Formula	Space group	Method	Result
C4H4ClN3	P21/c	r2SCAN+rVV10	chlorine electric field gradient (V_zz) 33.4 ×10²¹ V/m²; Cl quadrupolar asymmetry parameter η_Q 0.16; absolute value of the nuclear quadrupole coupling constant of chlorine 66.1 MHz; highest-frequency Cl NQR line 33.2 MHz
SnAg3P7	P21/m, monoclinic	r²SCAN	tin electric field gradient (V_zz) -12.6 ×10²¹ V/m²; Sn quadrupolar asymmetry parameter η_Q 0.46
NpLiKTe3	P21/m, monoclinic	r2SCAN+rVV10	potassium electric field gradient (V_zz) 0.40 ×10²¹ V/m²; K quadrupolar asymmetry parameter η_Q 0.77; absolute value of the nuclear quadrupole coupling constant of potassium 0.577 MHz; highest-frequency K NQR line 0.316 MHz; lithium electric field gradient (V_zz) 0.029 ×10²¹ V/m²; Li quadrupolar asymmetry parameter η_Q 0.94
Sn3GaTi5	P63/mcm, hexagonal	r²SCAN	gallium electric field gradient (V_zz) 2.93 ×10²¹ V/m²; Ga quadrupolar asymmetry parameter η_Q 0.00; absolute value of the nuclear quadrupole coupling constant of gallium 12.1 MHz; highest-frequency Ga NQR line 6.07 MHz; tin electric field gradient (V_zz) -10.1 ×10²¹ V/m²; Sn quadrupolar asymmetry parameter η_Q 0.72
ReCaBaN3	P63/mmc, hexagonal	r²SCAN	barium electric field gradient (V_zz) 3.54 ×10²¹ V/m²; Ba quadrupolar asymmetry parameter η_Q 0.00; absolute value of the nuclear quadrupole coupling constant of barium 20.2 MHz; highest-frequency Ba NQR line 10.1 MHz; calcium electric field gradient (V_zz) -3.92 ×10²¹ V/m²; Ca quadrupolar asymmetry parameter η_Q 0.00
UPa3Rb4O12	Im-3m, cubic	r²SCAN	rubidium electric field gradient (V_zz) -0.68 ×10²¹ V/m²; Rb quadrupolar asymmetry parameter η_Q 0.00; absolute value of the nuclear quadrupole coupling constant of rubidium 2.18 MHz; highest-frequency Rb NQR line 1.09 MHz; uranium electric field gradient (V_zz) 0.00 ×10²¹ V/m²
Fe8MgSc3	R3m, rhombohedral	r²SCAN	magnesium electric field gradient (V_zz) 0.05 ×10²¹ V/m²; Mg quadrupolar asymmetry parameter η_Q 0.00; absolute value of the nuclear quadrupole coupling constant of magnesium 0.251 MHz; highest-frequency Mg NQR line 0.075 MHz
InCoMn2C	P4/mmm, tetragonal	r²SCAN	manganese electric field gradient (V_zz) -8.97 ×10²¹ V/m²; Mn quadrupolar asymmetry parameter η_Q 0.18; absolute value of the nuclear quadrupole coupling constant of manganese 71.5 MHz; highest-frequency Mn NQR line 21.3 MHz; cobalt electric field gradient (V_zz) -8.75 ×10²¹ V/m²; Co quadrupolar asymmetry parameter η_Q 0.00
NbInNiSe3	P21/m, monoclinic	r²SCAN	nickel electric field gradient (V_zz) 2.11 ×10²¹ V/m²; Ni quadrupolar asymmetry parameter η_Q 0.28; absolute value of the nuclear quadrupole coupling constant of nickel 8.27 MHz; highest-frequency Ni NQR line 4.19 MHz; indium electric field gradient (V_zz) 4.97 ×10²¹ V/m²; In quadrupolar asymmetry parameter η_Q 0.93
LaPSe4	P21/m, monoclinic	r2SCAN+rVV10	lanthanum electric field gradient (V_zz) -7.86 ×10²¹ V/m²; La quadrupolar asymmetry parameter η_Q 0.76; absolute value of the nuclear quadrupole coupling constant of lanthanum 39.2 MHz; highest-frequency La NQR line 7.87 MHz; phosphorus electric field gradient (V_zz) -1.74 ×10²¹ V/m²; P quadrupolar asymmetry parameter η_Q 0.69
La3In3Al	C2/m	r²SCAN	aluminum electric field gradient (V_zz) 0.82 ×10²¹ V/m²; Al quadrupolar asymmetry parameter η_Q 0.56; absolute value of the nuclear quadrupole coupling constant of aluminum 2.90 MHz; highest-frequency Al NQR line 0.826 MHz
Cu2Ni4Fe	C2/m, monoclinic	r²SCAN	iron electric field gradient (V_zz) 1.28 ×10²¹ V/m²; Fe quadrupolar asymmetry parameter η_Q 0.25; copper electric field gradient (V_zz) -0.56 ×10²¹ V/m²; Cu quadrupolar asymmetry parameter η_Q 0.71; absolute value of the nuclear quadrupole coupling constant of copper 2.97 MHz; highest-frequency Cu NQR line 1.60 MHz
AgMg11Sr	C2/m, monoclinic	r²SCAN	strontium electric field gradient (V_zz) 1.00 ×10²¹ V/m²; Sr quadrupolar asymmetry parameter η_Q 0.03; absolute value of the nuclear quadrupole coupling constant of strontium 7.38 MHz; highest-frequency Sr NQR line 1.23 MHz
Al3CoSc3Ge2	P-62m, hexagonal	r²SCAN	germanium electric field gradient (V_zz) -6.35 ×10²¹ V/m²; Ge quadrupolar asymmetry parameter η_Q 0.00; absolute value of the nuclear quadrupole coupling constant of germanium 30.1 MHz; highest-frequency Ge NQR line 5.02 MHz
IrNi	C2/m, monoclinic	r²SCAN	nickel electric field gradient (V_zz) 2.36 ×10²¹ V/m²; Ni quadrupolar asymmetry parameter η_Q 0.67; absolute value of the nuclear quadrupole coupling constant of nickel 9.23 MHz; highest-frequency Ni NQR line 4.95 MHz
InNiSm	P-62m, hexagonal	r²SCAN	indium electric field gradient (V_zz) -2.63 ×10²¹ V/m²; In quadrupolar asymmetry parameter η_Q 0.18; absolute value of the nuclear quadrupole coupling constant of indium 49.1 MHz; highest-frequency In NQR line 8.16 MHz
Pt7Ni4Fe	P-1, triclinic	r²SCAN	iron electric field gradient (V_zz) 1.94 ×10²¹ V/m²; Fe quadrupolar asymmetry parameter η_Q 0.60
InAg3Sr2Sb4	P-4m2, tetragonal	r2SCAN+rVV10	strontium electric field gradient (V_zz) 0.77 ×10²¹ V/m²; Sr quadrupolar asymmetry parameter η_Q 0.15; absolute value of the nuclear quadrupole coupling constant of strontium 5.71 MHz; highest-frequency Sr NQR line 0.950 MHz; indium electric field gradient (V_zz) -7.24 ×10²¹ V/m²; In quadrupolar asymmetry parameter η_Q 0.00
CoZnO3	P-1, triclinic	r2SCAN+U	zinc electric field gradient (V_zz) 2.77 ×10²¹ V/m²; Zn quadrupolar asymmetry parameter η_Q 0.54; absolute value of the nuclear quadrupole coupling constant of zinc 8.17 MHz; highest-frequency Zn NQR line 2.33 MHz; cobalt electric field gradient (V_zz) -15.5 ×10²¹ V/m²; Co quadrupolar asymmetry parameter η_Q 0.04
K6O5AsCl	F-43m, cubic	r²SCAN	potassium electric field gradient (V_zz) 4.72 ×10²¹ V/m²; K quadrupolar asymmetry parameter η_Q 0.24; absolute value of the nuclear quadrupole coupling constant of potassium 6.88 MHz; highest-frequency K NQR line 3.47 MHz; arsenic electric field gradient (V_zz) 0.00 ×10²¹ V/m²; chlorine electric field gradient (V_zz) 0.00 ×10²¹ V/m²
Fe9Zr2Sc	R-3m, rhombohedral	r²SCAN	scandium electric field gradient (V_zz) 2.64 ×10²¹ V/m²; Sc quadrupolar asymmetry parameter η_Q 0.00; absolute value of the nuclear quadrupole coupling constant of scandium 14.0 MHz; highest-frequency Sc NQR line 3.01 MHz; zirconium electric field gradient (V_zz) 1.90 ×10²¹ V/m²; Zr quadrupolar asymmetry parameter η_Q 0.00
PbVO5SeF	Pbca, orthorhombic	r²SCAN	lead electric field gradient (V_zz) 8.04 ×10²¹ V/m²; Pb quadrupolar asymmetry parameter η_Q 0.81; vanadium electric field gradient (V_zz) -6.42 ×10²¹ V/m²; V quadrupolar asymmetry parameter η_Q 0.70; absolute value of the nuclear quadrupole coupling constant of vanadium 8.07 MHz; highest-frequency V NQR line 1.64 MHz
Sc5Ge2Bi2	Cmce, orthorhombic	r²SCAN	germanium electric field gradient (V_zz) 4.83 ×10²¹ V/m²; Ge quadrupolar asymmetry parameter η_Q 0.42; absolute value of the nuclear quadrupole coupling constant of germanium 22.9 MHz; highest-frequency Ge NQR line 3.76 MHz; bismuth electric field gradient (V_zz) -11.0 ×10²¹ V/m²; Bi quadrupolar asymmetry parameter η_Q 0.67
CoCaBaF6	P-31c, trigonal	r2SCAN+U	barium electric field gradient (V_zz) -4.35 ×10²¹ V/m²; Ba quadrupolar asymmetry parameter η_Q 0.00; absolute value of the nuclear quadrupole coupling constant of barium 24.8 MHz; highest-frequency Ba NQR line 12.4 MHz; calcium electric field gradient (V_zz) 2.30 ×10²¹ V/m²; Ca quadrupolar asymmetry parameter η_Q 0.00